clean GaN(101̄0), etch step Cl2(g) → Cl (on 1 Ga and 1 N) + Cl (on 1 Ga) (Cl2 breaking its Cl-Cl bond), periodic surface cell, 0.99 nm² in area by rev-vdW-DF2//r²SCAN+rVV10 (remark: not checked against measurements) -> ΔE_rxn for the same dissociation from isolated reactants to the lowest-energy product located (not necessarily the bonding shown in the equation) -2.93 eV
clean amorphous Al₂O₃ surface, etch step *AlF2 + HF(g) → *AlF2-F + H (on 1 O), where F is shared with Al (HF splitting its H-F bond; once the site has reacted with 2 HF), at a site with one Al that starts bonded to F at 1.67, F at 1.75, O at 1.87, O at 1.89 and O at 1.94 Å, 1.11 nm² cell by HSE06-D3(BJ)//r²SCAN+rVV10 (remark: not checked against measurements; one patch of a glass that a learned potential made; other bonds change too) -> reaction energy of the same dissociation, from separated reactants to the lowest product found (bonding may differ from the equation) -1.41 eV
wurtzite ZnO(101̄0) fluorinated to 11.9 F nm⁻², etch step HBr(g) → Br (on 2 Zn) + H (on 1 O), with the surface's O-Zn formed, and F-Zn and O-Zn parted (HBr splitting its H-Br bond, starting over Zn and O), simulation box with 1.34 nm² in-plane area by r²SCAN+rVV10 (remark: not checked against measurements; other bonds change too; the surface is metastable, as it has a lower form) -> reaction energy of the same dissociation, from separated reactants to the lowest product found (bonding may differ from the equation) -1.73 eV